Computed values

WMo in C2/m was studied in r²SCAN+SOC, where its electronic DOS in a window of about ±0.2 eV centered on the Fermi energy equals 0.454 states/eV per atom.

Within LDA, HfZrN2 in P4/mmm is found to have an electronic DOS in a window of about ±0.2 eV centered on the Fermi energy of 0.302 states/eV per atom and an average Fermi velocity of 10.46 10⁵ m/s.

Within optB86b-vdW, the (0001) Nb2WMo2 surface in R-3m (film 4.6 angstroms in thickness) is found to have an electronic DOS in a window of about ±0.2 eV centered on the Fermi energy of 1.201 states/eV per atom.

the (010) ZrPtSi2 surface in Pmn2_1 (film 11.5 angstroms in thickness) was studied in GGA-PBE, where its electronic DOS in a window of about ±0.2 eV centered on the Fermi energy equals 0.416 states/eV per atom.

Within GGA-PBE, the (001) pyrite iridium(IV) sulfide surface (film 11.3 angstroms in thickness) is found to have an electronic DOS in a window of about ±0.2 eV centered on the Fermi energy of 0.362 states/eV per atom.

The (100) surface of orthorhombic NiGe in Pnma (5.3 Å film) was studied in r²SCAN (remark: doubtful), where its electronic DOS in a window of about ±0.2 eV centered on the Fermi energy equals 0.456 states/eV per atom.

Within GGA-PBEsol, the (100) Au3CuSn4 surface in C2/m (film 5.4 angstroms in thickness) (remark: doubtful) is found to have an electronic DOS in a window of about ±0.2 eV centered on the Fermi energy of 0.489 states/eV per atom.

A (100) film of InBi (about 10 Å thick) was studied in r²SCAN, where its electronic DOS in a window of about ±0.2 eV centered on the Fermi energy equals 0.321 states/eV per atom.

Within r²SCAN+rVV10, the (11-20) PtNiAl3 surface in P3m1 (film 4.1 angstroms in thickness) (remark: doubtful) is found to have an electronic DOS in a window of about ±0.2 eV centered on the Fermi energy of 0.496 states/eV per atom.

MnP-type nickel monosilicide in Pnma was studied in GGA-PBEsol, where its electronic DOS in a window of about ±0.2 eV centered on the Fermi energy equals 0.263 states/eV per atom.

Within PBE+SOC, the (11-20) surface of Sn2PbSi in R3m (4.5 Å film) (remark: doubtful) is found to have an electronic DOS in a window of about ±0.2 eV centered on the Fermi energy of 0.616 states/eV per atom.

Within RPBE, the (110) surface of Hf2PtCu in P4/mmm (7.0 Å film) is found to have an electronic DOS in a window of about ±0.2 eV centered on the Fermi energy of 1.097 states/eV per atom.

the (11-20) ZnSiSb2 surface in R3m (film 10.7 angstroms in thickness) was studied in optB88-vdW (remark: doubtful), where its electronic DOS in a window of about ±0.2 eV centered on the Fermi energy equals 0.264 states/eV per atom.

the (11-20) hexagonal molybdenum monophosphide surface (film 8.0 angstroms in thickness) was studied in vdW-DF-C09, where its electronic DOS in a window of about ±0.2 eV centered on the Fermi energy equals 0.893 states/eV per atom.

Within r²SCAN, the (010) PdNiSi2 surface in Pmn2_1 (film 21.5 angstroms in thickness) is found to have an electronic DOS in a window of about ±0.2 eV centered on the Fermi energy of 0.331 states/eV per atom.

A 2D sheet of La2TeI2 in R-3m (thickness of 2 layers) was studied in vdW-DF-cx, where its electronic DOS in a window of about ±0.2 eV centered on the Fermi energy equals 0.476 states/eV per atom.

1T-CrTe2 in P-3m1 was studied in r²SCAN+rVV10, where its electronic DOS in a window of about ±0.2 eV centered on the Fermi energy equals 0.435 states/eV per atom, its average Fermi velocity equals 6.158 10⁵ m/s, its spin polarization near EF equals 29.57 % and its largest on-site spin moment equals 2.959 Bohr magnetons.

the (110) rock-salt titanium mononitride surface (film 9.0 angstroms in thickness) was studied in LDA, where its electronic DOS in a window of about ±0.2 eV centered on the Fermi energy equals 0.407 states/eV per atom.

the (100) Ru2IrCo surface in I4/mmm (film 3.7 angstroms in thickness) was studied in LDA, where its electronic DOS in a window of about ±0.2 eV centered on the Fermi energy equals 1.989 states/eV per atom.

Within GGA-PBEsol, the (100) PtNiGeSi surface in Pmn2_1 (film 5.3 angstroms in thickness) is found to have an electronic DOS in a window of about ±0.2 eV centered on the Fermi energy of 0.452 states/eV per atom.

Within GGA-PBEsol, a (11-20) slab of Ce2NAs (roughly 8 angstroms thick, using the ordered phase's crystallographic axes) is found to have an electronic DOS in a window of about ±0.2 eV centered on the Fermi energy of 2.971 states/eV per atom.

the (001) B20 PtAl surface in P2_13 (film 9.8 angstroms in thickness) was studied in GGA-PBE, where its electronic DOS in a window of about ±0.2 eV centered on the Fermi energy equals 0.334 states/eV per atom.

Within GGA-PBEsol, the (100) TaSiAs surface in P4/nmm (film 5.2 angstroms in thickness) is found to have an electronic DOS in a window of about ±0.2 eV centered on the Fermi energy of 0.861 states/eV per atom.

Within GGA-PBE, a (001) slab of RhCo (~8 Å thick ({10-11} of the parent hexagonal lattice), outermost Co replaced by Ni) is found to have an electronic DOS in a window of about ±0.2 eV centered on the Fermi energy of 1.471 states/eV per atom, a spin polarization near EF of -28.79 % and a largest on-site spin moment of 1.859 Bohr magnetons.